Calculated properties

formula	space group	case	functional	result
ordered Mg0.5Zn0.5Ti	P4mm	-	DFT (r2SCAN)	phonon-limited basal-plane resistivity at 300 K 64.29 μΩ cm; phonon resistivity ρph parallel to c at T = 300 K 50.89 μΩ cm; electron-phonon coupling constant λ 0.655
Ca2AgAl7	P-4m2	on the lattice of La2AgAl7	DFT (r2SCAN)	phonon-limited basal-plane resistivity at 300 K 14.44 μΩ cm; phonon resistivity ρph parallel to c at T = 300 K 69.56 μΩ cm; electron-phonon coupling constant λ 0.311; 300 K electron mean free path 10.97 nm
AgPt	P4/nmm	4/4 superlattice	DFT-PBEsol	phonon-limited basal-plane resistivity at 300 K 9.254 μΩ cm; phonon resistivity ρph parallel to c at T = 300 K 17.67 μΩ cm; electron-phonon coupling constant λ 0.393; 300 K electron mean free path 12.31 nm
trigonal BaSi2	P-3m1	+1.5% biaxial strain in the (0001) plane	DFT-PBEsol	phonon-limited basal-plane resistivity at 300 K 25.28 μΩ cm; phonon resistivity ρph parallel to c at T = 300 K 51.50 μΩ cm; electron-phonon coupling constant λ 0.511; 300 K electron mean free path 6.312 nm